Simulation summary

hexagonal ordered W₀.₅Mo₀.₅SSe (P-6m2, No. 187) (biaxial ε∥ = -3%, (0001) plane) was studied in PBE+D3(BJ) (remark: without LO-TO splitting), where its highest zone-center phonon equals 438 cm⁻¹.